{"formula": "reaction Ir(EtCp)* + H* → Ir* + EtCpH* on Ir(111)", "case": "EtCpH: 1-ethylcyclopentadiene", "xc": "rev-vdW-DF2", "remark": "this method missed its lab check; the path may rise further; only an estimate, as no saddle converged", "ETS − EIS, with the reactants adsorbed separately as the initial state [eV]": 1.86}